Calculated properties

| Formula | Symmetry | Case | Method | Remark | Result |
|---|---|---|---|---|---|
| Cd$_2$PbRb$_2$Se$_4$ | #12 | under an applied pressure of 4 GPa | DFT (PBEsol) | - | median energy of the optical transitions 4.380 eV |
| CoFe$_3$Ni$_2$Pt$_2$ | #47 | under uniaxial strain of +1.5% in the [100] direction | EAM (force field) | - | energy relative to the unstrained cell 0.567 meV/atom; uniaxial stress, positive in tension 0.986 GPa |
| BaYLiTe3 | Cmcm | - | DFT (PBEsol) | - | volume 31.0 Å³ per atom |
| cubic NSc | - | ε$_{biax}$ = +1.5% in the (110) plane, all other strains zero | DFT (r2SCAN) | - | energy relative to the unstrained cell 8.379 meV/atom; mean in-plane stress, positive in tension 7.606 GPa |
| europium copper phosphide EuCu₄P₃ | P4/mmm | - | PBEsol+SOC | - | magnetic moment 0.82 μB per atom |
| Ag$_2$Pd$_5$Zr | #139 | - | DFT (r2SCAN) | - | lattice constant a 4.071 Å; lattice constant c 15.55 Å; density 10.81 g/cm³; mean distance to the nearest neighbour 2.797 Å |
| Al$_3$Ga$_3$N$_2$P$_4$ | #156 | - | r²SCAN+rVV10 | doubtful: the gap is so narrow that the bands may be inverted | electron effective mass 0.18 electron masses |
| AgBiZn | #12 | +1.2% isotropic strain within the (010) plane | DFT (r2SCAN) | - | longest distance from Bi to its first shell of neighbours 3.923 Å; strain normal to the (010) plane -0.893 % |
| CaO$_8$SrZr$_3$ | #8 | - | DFT (r2SCAN) | doubtful | hole mass (harmonic mean over directions) 2.144 m_e |
| Ac$_2$NaOsSe$_6$ | #225 | - | PET-OMat-S (machine-learned potential) | - | formation energy -0.88 eV per atom |
| LaOH | R-3m | - | hybrid DFT (HSE06) | - | calculated smallest direct gap 4.867 eV |
| VCr5Sn2 | P-4m2 | - | DFT (r2SCAN) | - | formation energy 0.37 eV per atom |
| Bi$_2$O$_3$ | #114 | +0.5% isotropic strain within the (001) plane | DFT (PBEsol) | - | electron effective mass 0.30 electron masses |
| CuMgRuZn | #47 | +1.2% isotropic strain within the (001) plane | DFT (r2SCAN) | - | lattice constant a 3.429 Å; lattice constant b 4.034 Å; lattice constant c 4.019 Å; density 7.595 g/cm³; mean distance to the nearest neighbour 2.642 Å; shortest distance from Zn to its first shell of neighbours 2.642 Å |
| Ba$_2$IrS$_6$Sr | #225 | - | vdW-DF-cx | doubtful: a missing or small moment may come from starting with too little spin, or none | density of states within about 0.2 eV of the Fermi level 1.343 states/eV per atom |
| SrEuPd4Sn4 | P4mm | - | DFT (PBEsol) | - | spin polarisation near the Fermi level 51.50 %; largest spin moment on one atom 6.525 μB |